DFT results

We ran r²SCAN on a (110)-oriented surface of Sc5CP2 in Pbam (top layer P, then 2 Sc) and found that its WF is 3.17 eV.

When a (100)-oriented surface of VNiP in Pnma (top layer V, then Ni) is calculated with r²SCAN, the WF is 3.59 eV.

We ran r²SCAN on a (10-10)-oriented surface of CaCu5-type YFe5 (top layer Fe, then 2 Fe) and found that its WF is 4.11 eV.

We ran r²SCAN on a (001)-oriented surface of Ni3Cu in C2/m (top layer Cu, then Ni) and found that its WF is 4.58 eV.

When a (10-11)-oriented surface of Fe6Si in R-3m (top layer Fe, then Fe and Si) is calculated with r²SCAN, the WF is 3.86 eV.

We ran r²SCAN on the (100) surface of La8Nb7O22 in Ccc2 (ending in 4 O over 4 La) and found that its WF is 2.00 eV.

We ran r²SCAN on a (100)-oriented surface of Ni2FeO4 in Fd-3m (top layer a half-occupied layer of Fe, then Ni2O4) and found that its WF is 5.63 eV.

We ran r²SCAN on the (100) surface of TiTaN2 in P4/mmm (ending in half a plane of TaN over TiN) and found that its WF is 3.00 eV.

When a (10-10)-oriented surface of BaIn2P2 in P63/mmc (top layer In (out of InP), then P (out of InP) and Ba) is calculated with r2SCAN+rVV10, the WF is 3.05 eV.

When a (101)-oriented surface of La2Pd4P3 in I-4m2 (top layer a half-occupied layer of La, then Pd, La and P) is calculated with r²SCAN, the WF is 2.97 eV.

When a (10-10)-oriented surface of Bi2Nb3S6 in P63/mcm (top layer NbS2, then BiNbS2) is calculated with r²SCAN, the WF is 4.39 eV.

When the (100) surface of V6O13 in C2/m (ending in O over V) is calculated with r²SCAN, the WF is 5.86 eV.

When the (001) surface of Ba2Ir2InSn3 in Cm (ending in Sn over BaIr and In) is calculated with r²SCAN, the WF is 3.77 eV.

We ran r²SCAN on the (001) surface of SrTiVO5 in C2/c (ending in half a plane of O over half a plane of O and Ti) and found that its WF is 5.70 eV.

We ran r²SCAN on a (11-21)-oriented surface of hexagonal Pd2Si (top layer 2 Si, then 2 Pd) and found that its WF is 5.03 eV. When Pd2Si (P-62m) is measured, the work function is 5.1 eV.

We ran r²SCAN on a (100)-oriented surface of Ca3Co4P4 in I-43m (top layer a half-occupied layer of Ca, then 2 Co) and found that its WF is 2.74 eV.

We ran r²SCAN on the (11-21) surface of LaIr3Ge2 in P6/mmm (ending in Ir over LaIr2Ge2) and found that its WF is 4.40 eV.

When a (001)-oriented surface of Cu5Sn2Te7 in C2 (top layer Te, then Cu) is calculated with r2SCAN+rVV10, the WF is 5.25 eV.

We ran r2SCAN+rVV10 on a (001)-oriented surface of LaSbTe in P4/nmm (top layer Te, then La) and found that its WF is 5.53 eV.

When a (100)-oriented surface of Zr2WSi2 in P4/mbm (top layer Zr, then Si) is calculated with r²SCAN, the WF is 3.90 eV.

When a (111)-oriented surface of L21 Ni2HfAl (top layer Hf, then Ni) is calculated with r²SCAN, the WF is 2.81 eV.

When a (103)-oriented surface of tetragonal La4Ni3O10 (top layer NiO, then O) is calculated with r²SCAN, the WF is 3.62 eV.

We ran r²SCAN on a (01-15)-oriented surface of Ti4CN3 in R-3m (top layer a half-occupied layer of N, then Ti, N, Ti and C) and found that its WF is 3.48 eV.

We ran r²SCAN on a (11-20)-oriented surface of La2Mn3Cu9P7 in P-6 (top layer P, then CuP) and found that its WF is 4.21 eV.